DFT results

rev-vdW-DF2 gives Al(C₂H₅)₃* on Al/Ni-terminated NiAl(110) bearing 3.0 pre-adsorbed N,N′-dimethylacetamidinate (Me-amd) ligands per nm² (1.64 nm² cell, Me-amd: N,N'-dimethylacetamidinate) a Al-C bond length within the adsorbate of 1.98 Å and a C-C bond length within the adsorbate of 1.54 Å.